formula	space group	system	theory	heat of formation [eV/atom]
triclinic K₂Ag₄Cr₃O₁₂	P1	non-spin-polarized	r2SCAN+U	-1.41
monoclinic SrLa₃MgNiO₈	Cm	-	r2SCAN+U	-3.12